WMoO4 [Cm] (at 1 GPa) was studied in r²SCAN+rVV10, where its orientationally averaged effective hole mass (harmonic average) equals 0.469 m₀.
Ge2SbBiTe5 [P3m1] was studied in LDA, where its orientationally averaged effective hole mass (harmonic average) equals 0.064 m₀.
Within r2SCAN, Pb3ZrTi2O9 [P4mm] (remark: doubtful: it relaxed to a cell whose proportions differ from the given one's by over 8%) is found to have an orientationally averaged effective hole mass (harmonic average) of 0.547 m₀.
ScSbSeTe2 [Cm] was studied in rev-vdW-DF2, where its orientationally averaged effective hole mass (harmonic average) equals 0.277 m₀.
wolframite-type magnesium tungsten oxide [P2/c] ((010) in-plane biaxial strain of -1%) was studied in mBJ (remark: doubtful), where its orientationally averaged effective hole mass (harmonic average) equals 2.056 m₀.
Within PBEsol, tetragonal perovskite strontium tin oxide (under biaxial strain of +3% in the (100) plane, other dimensions fixed) (remark: doubtful) is found to have an orientationally averaged effective hole mass (harmonic average) of 1.689 m₀.
Mo3WS4Se4 [Pm] ((001) in-plane biaxial strain of -2%) was studied in GFN1-xTB (tight binding) (remark: doubtful: it relaxed to a cell whose proportions differ from the given one's by over 8%), where its orientationally averaged effective hole mass (harmonic average) equals 1.279 m₀, its energy relative to the unstrained structure equals 8.525 meV atom⁻¹ and its direction-averaged in-plane stress σ_ip (positive for tension) equals -3.832 GPa.
BN [F-43m] (at 6 GPa) was studied in PBE, where its orientationally averaged effective hole mass (harmonic average) equals 0.522 m₀.